PBEsol gives In2Al5Sb6As (R3m) a reflectance at 589 nm of 43.36 %, a refractive index at 589 nm of 4.512, an extinction coefficient at 589 nm of 1.218, a refractive index at 193 nm of 0.776 and an extinction coefficient at 193 nm of 2.151. HSE06+BSE gives LiBSe2 (I-42d, #122) (uniaxial [001] strain of -0.5%) a reflectance at 589 nm of 20.38 % and a refractive index at 589 nm of 2.646. r²SCAN predicts that InCuGaF6 (P312, #149) (remark: doubtful: a missing or small moment may come from starting with too little spin, or none) has a reflectance at 589 nm of 3.854 %, a refractive index at 589 nm of 1.488, an extinction coefficient at 589 nm of 0.011, a refractive index at 193 nm of 1.392 and an extinction coefficient at 193 nm of 0.490. r²SCAN predicts that MgTiCdGa (Pmmm, #47) (-1.5% biaxial strain parallel to (010)) has a reflectance at 589 nm of 48.14 %, a refractive index at 589 nm of 3.306, an extinction coefficient at 589 nm of 2.638, a refractive index at 193 nm of 0.778 and an extinction coefficient at 193 nm of 2.580. SCAN+rVV10 gives aluminium (Pa-3, #205) a reflectance at 589 nm of 94.87 %, a refractive index at 589 nm of 0.719, an extinction coefficient at 589 nm of 7.284, a refractive index at 193 nm of 0.086 and an extinction coefficient at 193 nm of 2.197. Experiment gives Al (Fm-3m) a refractive index of 1.24 (at 650 nm, 298 K). HSE06+D3(BJ) predicts that NaS2TaO7 (Cmcm) has a reflectance at 589 nm of 9.610 %, a refractive index at 589 nm of 1.899, an extinction coefficient at 589 nm of 0.000, a refractive index at 193 nm of 2.194 and an extinction coefficient at 193 nm of 1.513. r²SCAN gives Y3CuO (P4/mbm, #127) a reflectance at 589 nm of 51.21 %, a refractive index at 589 nm of 2.288, an extinction coefficient at 589 nm of 2.819, a refractive index at 193 nm of 1.328 and an extinction coefficient at 193 nm of 1.541. OFR2 predicts that Ta4AlGa (Cmmm, #65) has a reflectance at 589 nm of 53.15 %, a refractive index at 589 nm of 3.622, an extinction coefficient at 589 nm of 3.092, a refractive index at 193 nm of 1.741 and an extinction coefficient at 193 nm of 2.413.